formula  case  method  remark  QTAIM (Bader) charge of the reacting O atom at the transition state [e]  QTAIM (Bader) charge of the reacting H atom at the transition state [e]  QTAIM (Bader) charge of the reacting Al atom at the transition state [e]  QTAIM (Bader) charge of the reacting C atom at the transition state [e]
dried amorphous SiO2, with strained, exposed Si and 1.4 free OH per nm²  reaction O-H* + AlMe3 → O-AlMe2* + CH4 (first ligand exchange), lateral cell area of 1.45 nm²  r2SCAN+rVV10  one patch of a glass that a learned potential made  -1.57  0.54  2.42  -0.67